Computed values

ordered W₀.₅Mo₀.₅Si₂ [Cmme]
functional: PET-MAD-S 1.6 (machine-learned potential)
Voigt–Reuss–Hill shear modulus: 176.4 GPa
Hill-averaged Young's modulus: 407.1 GPa
Poisson's ratio from the Hill-averaged bulk and shear moduli: 0.154
longitudinal wave speed cL in a polycrystal: 7.271 km/s
aggregate shear-wave velocity VS: 4.650 km/s
θD from elastic constants: 642.0 K

BiSbS3 [P-1], neutral Sb vacancy, 30-atom cell, from the pure elements
functional: PET-OMat-S+D3(BJ) (machine-learned potential)
E_form: 2.60 eV

YSc₂InN₄ [I4/mmm], Ga-on-Sc substitution, substitution level 1/8
functional: PET-MAD-S 1.6 (machine-learned potential)
substitution energy E_sub: 4.48 eV

TaNbC [P3m1], neutral vacant C site, cell size N_atoms = 27
functional: GGA-PBE
electronic DOS in a window of about ±0.4 eV centered on the Fermi energy: 0.502 states/eV per atom